Within LAK on r2SCAN geometries, an O atom (neighbours Ga at 1.84 Å (which has 4 O), Ga at 1.86 Å (4 O), In at 2.24 Å (5 O); 2.74 Å from the defect) at an O vacancy holding one H (charge +1; as H on metal; the missing O was bonded to 2 In and 1 Ga; nearest metals In at 1.9 Å, In at 2.1 Å, Ga at 2.8 Å, Zn at 3.3 Å and Ga at 3.4 Å) in amorphous indium gallium zinc oxide with an atomic ratio of In:Ga:Zn = 1:3:2 (remark: such values missed their lab check; a learned potential made the glass) is found to have an electric quadrupole coupling constant C_Q of the O-17 nucleus of 5.71 MHz and an EFG tensor asymmetry of 0.38.

The point defect Ag$_{Si}$ in beta-Si$_3$N$_4$ (charge -1, spin 1, about Cs symmetry, nucleus: Ag with 4 N at 2.02 to 2.08 Å, part of the defect and with the most spin) was studied in PBEsol on HSE06 geometries, where its local spin population from Voronoi analysis equals 0.577 electrons.